Calculated properties

Within r2SCAN with semicore states, an O atom (bonded to 1 In and 2 Ga at 1.93 to 2.10 Å) in amorphous indium gallium zinc oxide with an atomic ratio of In:Ga:Zn = 1:3:2 (undefected host, quenched structure no. 1) (remark: such values missed their lab check; a learned potential made the glass) is found to have a quadrupole coupling C_Q of ¹⁷O of 4.42 MHz.
Within r2SCAN ΔSCF, the nearest metal to an H on metal at an O vacancy holding one H (charge -1; with two electrons trapped on metals) in amorphous indium gallium zinc oxide with an atomic ratio of In:Ga:Zn = 10:1:1 (remark: not checked against measurements; a learned potential made the glass; most sites may ionize in a larger cell; some sites include a lasting rearrangement of the glass; most sites are probably less stable than at charge +1) is found to have a scatter (1σ) of the core-level In 3d binding-energy shift (over 7 sites where that is In) of 0.13 eV.
Within DFT (r2SCAN), interstitial Ag (Ag$_{i}$) in anatase TiO$_2$ (space group I4$_1$/amd, tetragonal) is found to have a Bader charge of the Ag atom (defect charge +3) of 1.14 e, a Bader charge of the Ag atom (defect charge +2) of 0.89 e and a Bader charge of the Ag atom (defect charge +1) of 0.60 e.
Within scalar-relativistic ωB97M-V, the isolated neutral H–F diatomic system (head-on impact, CM-frame energies, lowest electronic state obtained) (remark: not checked against measurements) is found to have a distance of closest approach (at 1000 eV) of 0.0823 Å.
The Si–N complex (Si$_{C}$–N$_{i}$) in 4H-SiC (4H polytype, charge +1, on the C site with 4 Si at 1.88 to 1.90 Å, atom: Si with 1 N at 1.68 Å, 1 C at 2.08 Å and 3 Si at 2.11 to 2.29 Å, part of the defect) was studied in r2SCAN ΔSCF (remark: such values missed their lab check; the frozen core may make Si's shifts 10 to 20% too large), where its core-level Si 2p binding-energy shift (relative to the mean over Si's sites in the perfect crystal) equals -0.53 eV, its initial-state part of the Si 2p shift (relative to the mean over Si's sites in the perfect crystal) equals -0.27 eV and its final-state (screening) part of the Si 2p shift (relative to the mean over Si's sites in the perfect crystal) equals -0.26 eV.
a vertical stack of 4 MoSe$_2$ monolayers in the order AbA/CaC/AcA/CbC (bottom-up stacking notation, uppercase anions) was studied in DFT (LDA) (remark: not checked against measurements), where its mean electrostatic potential at layer 2's atoms minus layer 1's (from the bottom) equals 78.8 mV, its mean electrostatic potential at layer 3's atoms minus layer 2's (from the bottom) equals 0.0 mV and its mean electrostatic potential at layer 4's atoms minus layer 3's (from the bottom) equals -78.8 mV.
Ge–H oxidation in GeH(SiH$_3$)(OH)–H (SiGe cluster model) by H$_2$O$_2$(aq) (one-step oxidation pathway at c$_{etchant}$ = 1 M, model with 3 additional explicit H₂O) was studied in ωB97M-V/SMD//B3LYP-D4 (remark: this method missed its lab check; probably too high, as this functional overestimates saddles with a long O-O bond), where its Gibbs energy of the transition state relative to the separated reactants (Ge-O forms, H-O forms, Ge-H breaks, O-O breaks and 4 H transfers, 25 °C) equals 162.2 kJ/mol.
the gas-phase dissociative electron attachment e⁻ + GeCl3(NMe2) → GeCl2(NMe2) + Cl⁻ was studied in ωB97M-V//ωB97X-D3(BJ) (remark: not checked against measurements), where its thermochemical threshold energy at 0 K equals 0.20 eV.